Simulation summary

Calculations on Ga₃InS₄ (P3m1) with r2SCAN+D3(BJ) (remark: doubtful: it includes the strain energy of another functional's geometry) yield a heat of formation of -0.78 eV per atom.